LiRhSnZr (F-43m) by PET-OMAD-S (machine-learned potential) -> shear modulus (VRH average) 59.70 GPa, VRH Young's modulus 154.7 GPa, elastic constant C$_{11}$ 176.4 GPa, elastic constant C$_{12}$ 101.3 GPa, elastic constant C$_{44}$ 81.46 GPa, polycrystalline Poisson's ratio ν (Hill average) 0.296
NaN3 (R-3m), (10-10) surface, 10.5 Å film by hybrid DFT (HSE06) -> theoretical bandgap energy 2.66 eV
AcCsS$_2$ (R3m) by TASK -> theoretical largest E$_g$ near the Fermi energy 4.443 eV, theoretical energy gap between occupied and unoccupied states 4.443 eV
CsLiZrF6 (P312), (11-20) surface, 5.5 Å film by DFT (PBEsol) -> electron affinity (EA) 1.95 eV
Ag$_2$AlBaSe$_4$ (I222) by PBEsol+D3(BJ) -> average DOS within approximately ±0.2 eV of the Fermi level 0.367 states/eV per atom
InNaSe$_2$ (R-3m) by DFT (PBEsol) -> reciprocal of the direction-averaged inverse hole effective mass 0.578 mₑ
MgMnO$_6$Sc$_2$ (R-3), (11-20) facet, 10.5 Å thick film by hybrid DFT (HSE06) -> VBM depth below vacuum 6.92 eV
MoNbW$_2$ (Fm-3m) by hybrid DFT (HSE06) (remark: doubtful: it includes the strain energy of another functional's geometry) -> formation energy -0.05 eV atom⁻¹
InAlSe2 (P-1) by PET-MAD-S 1.6 (machine-learned potential) -> bulk modulus B 18 GPa
Zr2MnZn (P4/mmm), neutral Zn vacancy, 32-atom cell by DFT (r2SCAN) -> average DOS within approximately ±0.4 eV of the Fermi level 0.839 states/eV per atom
InGa5P4As2 (C222), Zn substituting for Ga (site 1 of 3), 1 in 10 by DFT (PBEsol) -> energy of substitution 0.76 eV
B4NP2As (Cm) by PET-MAD-S 1.6 (machine-learned potential) (remark: without LO-TO splitting) -> highest-frequency Γ mode without LO–TO splitting 1040 cm-1
HfZrNb2N4 (P-6m2), neutral Hf-on-Zr antisite, 32-atom cell, from the pure elements by r2SCAN+D3(BJ)+SOC (remark: doubtful: it includes the strain energy of another functional's geometry) -> energy of formation 0.15 eV
Cd$_2$Hg$_3$S$_2$Te$_6$Zn$_3$ (C2) by SevenNet-0 (machine-learned potential) -> formation energy -0.39 eV atom⁻¹
UCo3 (C2/m) by hybrid DFT (HSE06) -> average DOS within approximately ±0.4 eV of the Fermi level 0.760 states/eV per atom
Au$_3$Pd$_4$Ti (C2/m), In at the Au position (next to 4 Au and 8 Pd), substituted fraction x = 1/12 by DFT (LDA) (remark: doubtful: it includes the strain energy of another functional's geometry) -> energy of substitution -1.22 eV